At the r²SCAN level, Sc2Zr3C2O4 (P-3m1) shows an energy of formation of -2.61 eV/atom.
According to r²SCAN, Zr2SnGeSbTe (P4mm) has an energy of formation of -0.70 eV/atom.